Calculated properties

- Ag₂InGaF₆ in #12: r²SCAN formation energy -2.0 eV/atom
- AuPd2Zn in I4/mmm: r2SCAN+rVV10+SOC formation energy -0.4 eV/atom
- LaScSe₃ in #62: optB88-vdW (remark: doubtful: it includes the strain energy of another functional's geometry) formation energy -2.0 eV/atom
- In5PAsSb3 in Imm2: LDA (remark: doubtful: it includes the strain energy of another functional's geometry) formation energy -0.1 eV/atom
- Ag₂GeS₃ in #36: optB88-vdW (remark: doubtful: it includes the strain energy of another functional's geometry) formation energy -0.3 eV/atom [experimental value: formation enthalpy -198 kJ/mol (298 K, EMF)]
- CaZrSb in #129: PET-OMAD-S (machine-learned potential) formation energy -0.8 eV/atom
- K₂AuCuSe₂ in #12: PET-OMat-S+D3(BJ) (machine-learned potential) formation energy -0.7 eV/atom
- Ta₂WMoP₄ in #38: MS1 (remark: doubtful: it includes the strain energy of another functional's geometry) formation energy -0.6 eV/atom
- Mg₄PdTl in #97: PET-OMat-S (machine-learned potential) formation energy -0.2 eV/atom
- ScAlPAs in #8: GGA-PBEsol formation energy -0.6 eV/atom
- LaGaOSe₂ in #57: PBEsol+D3(BJ) (remark: doubtful: it includes the strain energy of another functional's geometry) formation energy -1.9 eV/atom
- LaZrAs2 in R-3m: r²SCAN formation energy -1.6 eV/atom
- Rb2CsKAg4Te4 in C2/m: rSCAN (remark: doubtful: it includes the strain energy of another functional's geometry) formation energy -0.7 eV/atom
- GaIn₃As₂BiSb in #8: WC formation energy -0.1 eV/atom
- Zn2PtAg in P4/mmm: GGA-PBEsol formation energy -0.3 eV/atom
- MgAgVO4 in I-4: HSE06 formation energy -2.1 eV/atom
- TiV₅C₃ in #146: HSE06 formation energy -0.7 eV/atom
- Ta₄Si₃Ge in #12: PET-MAD-S 1.6 (machine-learned potential) formation energy -0.2 eV/atom
- SrMg₂InGe in #107: r²SCAN formation energy -0.5 eV/atom
- TiTa3Nb2N6 in R32: HSE06 formation energy -1.3 eV/atom
- KLu2NbO6 in R3: MACE-MPA-0 (machine-learned potential) formation energy -3.2 eV/atom
- Cd2V2O7 in C2/m: GGA-PBEsol formation energy -2.0 eV/atom
- MgRh₂NiC in #123: r²SCAN formation energy -0.3 eV/atom
- YAgPb₂S₄ in #10: PET-OMat-S (machine-learned potential) formation energy -0.9 eV/atom